crystal; symmetry; system; theory; remark; formation enthalpy [eV atom⁻¹]
CuMn2V6Ti6; #69; -; BEEF-vdW; doubtful: it includes the strain energy of another functional's geometry; -0.07
AlMg2NaSe4; #121; -; vdW-DF2; -; -1.30
Nb3VTe8; R-3m; sheet, 1 layer; rVV10; not the ground state; -0.21
Zr2Hf3S4Se6; #8; two-dimensional (2D) nanosheet, 1 layer; PET-OMAD-S (machine-learned potential); doubtful: it includes the strain energy of another functional's geometry; -1.42